DFT results

* hydroxylated monoclinic HfO2(001), with 7.6 bridging OH per nm², then modified (OH replaced by Br: 0.9 per nm²), recoil ejection of HfBr from the surface, HfBr launched outward along the surface normal with 17.0 eV, all its atoms at one velocity, 6 Hf-O surface bonds, Hf 2.44 Å below the highest atom, 1.06 nm² cell at 0 K, single run, the outgoing fragment being the kicked atoms with any ligands still hanging on, minus any that broke away: r2SCAN molecular dynamics (remark: may be off, as the trajectory didn't conserve energy well) kinetic energy of the departing fragment along the normal (at 14.8 fs) 15.09 eV, kinetic energy of the departing fragment along the normal (at 31.3 fs) 12.53 eV, kinetic energy of the departing fragment along the normal (at 47.8 fs) 10.46 eV, kinetic energy of the departing fragment along the normal (at 65.8 fs) 8.39 eV, kinetic energy of the departing fragment along the normal (at 88.3 fs) 5.81 eV, kinetic energy of the departing fragment along the normal (at 115.3 fs) 3.41 eV